Calculated properties

When an In atom (bonded to 6 O; 3.58 Å from the defect) at interstitial H (charge +1; as a hydroxyl; nearest metals Ga at 2.3 Å, Ga at 2.6 Å, In at 2.8 Å, Zn at 2.9 Å and In at 3.0 Å) in non-crystalline InGaZnO4 formed by cooling at 3 kelvin per picosecond is calculated with HSE06 on r²SCAN geometries (remark: such values missed their lab check, which had only other elements; a learned potential made the glass; includes a lasting rearrangement of the glass), the indium-115 quadrupolar coupling C_Q is 136 MHz.
When an In atom (bonded to 5 O at 2.09 to 2.17 Å) in amorphous oxide with a metal composition of In:Ga:Zn = 10:1:1 (non-defective cell, melt-quench realization 6) is calculated with HSE06 on r²SCAN geometries (remark: such values missed their lab check, which had only other elements; a learned potential made the glass), the indium-115 quadrupolar coupling C_Q is -175 MHz.